ferroelectric orthorhombic (Pca2_1) Hf₀.₅Zr₀.₅O₂(111) sandwiched between short-circuited Rh(111) electrodes, 6 cation planes thick, ordered alloy, fcc Rh strained to fit the film, abrupt single-domain model, polarization counted from cubic fluorite, with 1/2 F added for each outermost cation at its top interface, polarized away from the top interface by r2SCAN+rVV10 (remark: the same calculation in HSE06 missed its lab check) → electron SBH at the interface on the tail side of the polarization vector 2.10 eV, n-type Schottky barrier with polarisation pointing towards the interface 2.19 eV, p-type SBH (polarization away from the interface) 2.51 eV, hole SBH at the interface on the head side of the polarization vector 2.42 eV
rutile (titanium dioxide), defect pair of a Mg atom occupying a Ti lattice site and a Mg atom occupying a Ti lattice site, charge -1, spin 1/2, about C1 symmetry, nucleus: O with 3 Ti at 1.91 to 2.05 Å, 2.94 Å from the atom with the most spin by HSE06 (remark: this charge is never the stable one) → site-projected net spin of p character (PAW sphere) 0.021 electrons
CH₃CH₂I* → CH₂CH₂I* + H* on EtCp-precovered Ir(111) (1.9 EtCp/nm²), 1.61 nm² cell by optB88-vdW//rev-vdW-DF2 (remark: the same calculation in rev-vdW-DF2 missed its lab check on clean surfaces' barriers; further bonds break past the saddle) → activation energy from the adsorbed reactant 0.38 eV, reverse barrier height, Eb,rev, from products at infinite separation on the surface 0.28 eV
rutile tin dioxide [No. 136], Ga atom occupying a Sn lattice site, charge +1, no free-carrier scattering, 1e20 defects/cm³ by PBEsol (partly with r2SCAN force constants) + T-matrix and Boltzmann transport (remark: the same calculation in r2SCAN missed its lab check on dopants that give free carriers; the defect's scattering is probably a little low) → average phonon-defect scattering rate at 1.5 THz due to force-constant changes only 3.3 ns⁻¹, average phonon-defect scattering rate at 2 THz due to force-constant changes only 16 ns⁻¹, average phonon-defect scattering rate at 3 THz due to force-constant changes only 85 ns⁻¹, average phonon-defect scattering rate at 4 THz due to force-constant changes only 78 ns⁻¹, average phonon-defect scattering rate at 6 THz due to force-constant changes only 90 ns⁻¹, average phonon-defect scattering rate at 8 THz due to force-constant changes only 110 ns⁻¹
ordered Hf₀.₅Zr₀.₅O₂ [No. 7], Cr atom occupying a Hf lattice site, net spin 3 μB at charge -1 and 4 μB at charge -2 by HISS (remark: this method missed its lab check) → ε(2-/-) − Ev 4.62 eV, Ec − ε(2-/-) 1.88 eV
Ge4SeS3 [P-1], Bi on Se's site, an ordered alloy by HSE06 (remark: not checked against measurements) → most positive stable charge state 1 e, lowest stable charge state q -1 e
wurtzite aluminum nitride, defect pair of a C atom occupying a N lattice site and a C atom occupying a N lattice site, charge 0, atom: C with 4 Al at 1.93 to 2.00 Å, part of the defect by r2SCAN ΔSCF (remark: such values missed their lab check; less sure, as charge may have moved towards the hole) → C 1s binding energy minus that of carbon substituting for nitrogen in charge state -1 2.22 eV, core-hole screening contribution to the C 1s binding-energy shift with respect to substitutional C_N with charge -1 -0.69 eV
monoclinic zirconia, defect pair of a Sc atom occupying a Zr lattice site and H at an interstitial site, charge -1, spin 1/2, about C1 symmetry, nucleus: Zr with 7 O at 2.09 to 2.26 Å, 3.35 Å from the atom with the most spin by PBEsol on HSE06 geometries (remark: hardly checked against measurements for such a metal; this charge is never the stable one; much of the isotropic part may be the PAW potential's error; the isotropic part is numerically unsure by about 3 MHz; the orbital term is left out, and may be large; the isotropic part lacks core polarization) → a_iso(⁹¹Zr) 17.7 MHz